Simulation summary

Within PET-OMAD-S (machine-learned potential), antimony on the germanium site in tetragonal Ta2V2GeSi in P4mm (1 of 4 replaced) is found to have a substitution energy of 1.5 eV. Phosphorus on the sulfur site (site 1 of 3) in hexagonal BeLa3AlS7 in P6_3 (1 of 28 replaced) was studied in DFT (PBEsol), where its substitution energy equals 3.3 eV. Cadmium on the tin site in tetragonal Ti4CoSn in P4/mcc (1 of 4 replaced) was studied in r2SCAN+SOC, where its substitution energy equals 0.8 eV. Within MACE-MPA-0 (machine-learned potential), silver on the tin site in monoclinic Ba2CaSnSe4 in P2/m (1 of 4 replaced) is found to have a substitution energy of 0.8 eV. Within DFT-LDA, Cd substituting for Ag in RbAgHgSe2 in C2/m (1 in 6) (remark: doubtful: it includes the strain energy of another functional's geometry) is found to have a substitution energy of -0.2 eV. Sulfur on the oxygen site in tetragonal Sr2ZrAlO6 in I4/mmm (1 of 18 replaced) was studied in DFT (PBEsol), where its substitution energy equals 3.6 eV. Selenium on the antimony site (site 1 of 3) in triclinic In8P5Sb3 in P1 (1 of 6 replaced) was studied in PET-OMAD-S (machine-learned potential), where its substitution energy equals -0.8 eV. Copper on the nickel site (site 2 of 3) in orthorhombic Y2Ni4ZnAs3 in C222 (1 of 12 replaced) was studied in DFT (PBEsol), where its substitution energy equals 0.5 eV. Within r2SCAN meta-GGA, iodine on the tellurium site (site 3 of 3) in trigonal silicon monotelluride in P-3m1 (1 of 24 replaced) (remark: doubtful: it includes the strain energy of another functional's geometry) is found to have a substitution energy of 0.6 eV. Germanium on the phosphorus site in triclinic MgP2H10O10 in P-1 (1 of 4 replaced) was studied in DFT-LDA (remark: doubtful: it includes the strain energy of another functional's geometry), where its substitution energy equals 4.2 eV. Tin on the arsenic site in monoclinic Sc3As2Se in C2/m (1 of 10 replaced) was studied in MS0 (remark: doubtful: it includes the strain energy of another functional's geometry), where its substitution energy equals 2.0 eV. Al substituting for Zn (site 1 of 2) in MgCd3Zn2O6 in Pm (1 in 4) was studied in WC (remark: doubtful: it includes the strain energy of another functional's geometry), where its substitution energy equals -3.1 eV. Copper on the mercury site in cinnabar-type mercury(II) selenide (1 of 12 replaced) was studied in r2SCAN meta-GGA, where its substitution energy equals 0.9 eV. Silver on the gold site in trigonal Pt3Au2 in P-3m1 (1 of 14 replaced) was studied in MACE-MPA-0 (machine-learned potential), where its substitution energy equals -0.2 eV. Chromium on the iron site in tetragonal Fe2PtPdSi2 in P4mm (1 of 8 replaced) was studied in HSE06 hybrid DFT (remark: doubtful: the cell isn't fully relaxed), where its substitution energy equals 0.0 eV. Lutetium on the thorium site in tetragonal CaLa2ThN4 in I4/mmm (1 of 4 replaced) was studied in r2SCAN meta-GGA, where its substitution energy equals 1.5 eV. Within DFT-LDA, silicon on the tin site in monoclinic CaLa2CSn in P2/m (1 of 6 replaced) (remark: doubtful: it includes the strain energy of another functional's geometry) is found to have a substitution energy of 1.1 eV. Phosphorus on the germanium site in monoclinic GeSi7 in C2/m (1 of 6 replaced) was studied in DFT-LDA (remark: doubtful: it includes the strain energy of another functional's geometry), where its substitution energy equals 0.2 eV. Iron on the molybdenum site (site 2 of 3) in orthorhombic WMo3S2Se6 in Pmm2 (1 of 6 replaced) was studied in DFT-LDA (remark: doubtful: it includes the strain energy of another functional's geometry), where its substitution energy equals 2.6 eV. Within DFT (PBEsol), zirconium on the plutonium site in fcc plutonium(II) hydride (1 of 8 replaced) (remark: not the ground state) is found to have a substitution energy of -0.6 eV. Within r2SCAN meta-GGA, arsenic on the tin site (site 5 of 6) in monoclinic Sn3Ge3Si in Cm (1 of 18 replaced) is found to have a substitution energy of 0.6 eV. Platinum on the palladium site (site 2 of 4) in tetragonal Pd9Cu2Bi in P4/mmm (1 of 18 replaced) was studied in r2SCAN+rVV10 (remark: doubtful: it includes the strain energy of another functional's geometry), where its substitution energy equals -0.1 eV. Arsenic on the silicon site in tetragonal CaPdAlSi2 in I-4m2 (1 of 18 replaced) was studied in AM05 (remark: doubtful: it includes the strain energy of another functional's geometry), where its substitution energy equals 0.2 eV. Within vdW-DF2, cadmium on the indium site (site 1 of 4) in monoclinic In4NPAs2 in Pm (1 of 16 replaced) is found to have a substitution energy of 0.6 eV. Antimony on the tantalum site in cubic Ba3Ta4O12 in Im-3m (1 of 8 replaced) was studied in HSE06 hybrid DFT, where its substitution energy equals 5.0 eV. Bismuth on the tin site (8-fold site) in hexagonal Hf5Sn4 in P6_3/mcm (1 of 16 replaced) was studied in r2SCAN+rVV10, where its substitution energy equals 0.7 eV. Within HSE06 hybrid DFT, titanium on the zirconium site (8-fold site) in hexagonal Zr5Pb3Te in P6_3/mcm (1 of 20 replaced) is found to have a substitution energy of 0.8 eV. Within r2SCAN meta-GGA, Ga substituting for Al in rhombohedral LaAlO3 in R-3c (1 in 8) is found to have a substitution energy of 3.4 eV. Within HSE06 hybrid DFT, Lu substituting for La (site 4 of 4) in Ba3La4O9 in R3 (1 in 8) is found to have a substitution energy of -0.9 eV. Within PET-OMat-S (machine-learned potential), hafnium on the tantalum site (site 1 of 2) in rhombohedral TiTaC in R3m (1 of 8 replaced) is found to have a substitution energy of 0.0 eV. Tantalum on the niobium site in orthorhombic NbMoB2 in Amm2 (1 of 7 replaced) was studied in BEEF-vdW (remark: doubtful: it includes the strain energy of another functional's geometry), where its substitution energy equals 0.0 eV. Te substituting for Sb (site 3 of 3) in Ga7AsSb6 in Imm2 (1 in 12) was studied in DFT-LDA (remark: doubtful: it includes the strain energy of another functional's geometry), where its substitution energy equals 0.2 eV.